Calculated properties

C9H9ClO3 (space group No. 4), at 2 gigapascals by HSE06+D3(BJ) → calculated smallest direct gap 4.189 eV, hole mass (harmonic mean over directions) 1.930 m_e
ordered Si0.5Sn0.5 (space group No. 221) by r2SCAN → density 5.764 g/cm³, mean distance to the nearest neighbour 3.017 Å, lattice constant a 3.484 Å, shortest distance from Sn to another atom 3.017 Å
Ta3W3Ti2 (space group Immm), at 16 GPa by r2SCAN → lattice constant a 3.165 Å, lattice constant b 4.441 Å, lattice constant c 17.92 Å, density 15.70 g/cm³, mean distance to the nearest neighbour 2.678 Å, shortest distance from Ti to its first shell of neighbours 2.630 Å
Sc2Co3In (space group No. 194) by r2SCAN → density of states within about 0.4 eV of the Fermi level 0.629 states/eV per atom, spin polarisation near the Fermi level -21.49 %, shear modulus (Hill average) 32.45 GPa, Young's modulus (Hill average) 88.81 GPa, elastic constant C11 206.4 GPa, elastic constant C12 71.89 GPa
Rb3AlF6 (space group I4/mmm), on the lattice of Cs3AlF6 by r2SCAN → calculated smallest direct gap 5.786 eV
MgGeO3 (space group No. 146), -1.2% (0001) biaxial strain by r2SCAN → energy relative to the unstrained cell 4.233 meV/atom, mean in-plane stress, positive in tension -5.577 GPa
AgAuNiSb (space group No. 156) by PET-OMat-S (machine-learned potential) → volume 18.6 Å³/atom
Ti6NiBi2 (space group No. 189) by BEEF-vdW → energy of formation -0.15 eV/atom
Ag8Ni (space group No. 139) by rMS-RPBEl → density of states within about 0.2 eV of the Fermi level 0.328 states/eV per atom
Ca3MgSi6 (space group No. 6) by r2SCAN → density of states within about 0.2 eV of the Fermi level 0.129 states/eV per atom
FeNb2S6 (space group No. 8), -0.8% [010] uniaxial strain by HSE06+D3 → longest distance from Fe to its first shell of neighbours 2.302 Å, mean transverse strain 0.201 %
YbFCl (space group P4/nmm), at 6 GPa by PBEsol (remark: doubtful: two programs disagree under PBEsol) → mean electron mass 0.45 m_e
Mg2IrO4 (space group P2/m) by PBEsol → density of states within about 0.2 eV of the Fermi level 0.585 states/eV per atom, spin polarisation near the Fermi level -8.67 %, largest spin moment on one atom 0.110 μB
CuAsS (space group Pbcn) by PET-OMat-S (machine-learned potential) (remark: without LO-TO splitting) → top optical phonon 350 cm-1
Cs2Rb2AgAuP2 (space group No. 5) by HSE06 → mean electron mass 0.46 m_e
Mo5Ru3Ni2 (space group No. 8), at 7.5 gigapascals by PBEsol → volume 13.4 Å³/atom
Ca2V2O6F (space group No. 1) by PBE+U → calculated gap between filled and empty bands at the mesh's k-points, which can be wider than the band gap (0 if under 0.1 eV) 1.42 eV
Mo2Co2Al (space group Immm) by PBEsol → energy of formation 0.00 eV/atom
Sb2InSn (space group No. 65) by MACE-MPA-0 (machine-learned potential) → elastic Debye temperature 185.3 K
Mg2GeO4 (space group No. 122), +1.5% (001) biaxial strain by PET-MAD-S 1.6 (machine-learned potential) → energy relative to the unstrained cell 2.283 meV/atom, mean in-plane stress, positive in tension 1.917 GPa
Sc4CoCu3 (space group No. 123) by r²SCAN+rVV10 → density of states within about 0.2 eV of the Fermi level 0.638 states/eV per atom, spin polarisation near the Fermi level 7.93 %, largest spin moment on one atom 1.301 μB
BeMn3Te4 (space group P-4m2), +0.75% uniaxial strain along [110] by HSE06 → net moment 0.00 μB/atom
TaNb5C6 (space group No. 155), -1.5% (0001) biaxial strain by LDA → density of states within about 0.4 eV of the Fermi level 0.418 states/eV per atom
MgVO3 (space group No. 63), +0.8% (100) biaxial strain by r2SCAN → largest spin moment on one atom 1.029 μB, energy relative to the unstrained cell 1.329 meV/atom, mean in-plane stress, positive in tension 2.176 GPa
Cr2CoGe (space group No. 123) by MACE-MPA-0 (machine-learned potential) → energy of formation 0.01 eV/atom
InB2N3 (space group P-6m2) by LDA → density of states within about 0.4 eV of the Fermi level 0.329 states/eV per atom
CaTi2O4-type MgAl2O4, +2.4% (001) biaxial strain by r2SCAN → longest distance from Al to its first shell of neighbours 2.020 Å, strain normal to the (001) plane -1.174 %
C4Cl3CoO4Si (space group No. 146) by PBEsol+DMFT → largest lasting moment of a d shell in the paramagnet 0.024 μB, largest instantaneous moment of a d shell 1.280 μB
ordered Ba0.5Sr0.5Se0.75Te0.25 (space group No. 47), +2% (001) biaxial strain by HSE06 → calculated band gap 2.71 eV
TiCoPtAl (space group I-4m2) by PBEsol → elastic Debye temperature 387.9 K
RhZn13 (space group No. 12) by HSE06 → energy of formation -0.17 eV/atom
Mn3NbZn8 (space group No. 156), at 10 gigapascals by r2SCAN → net moment 0.68 μB/atom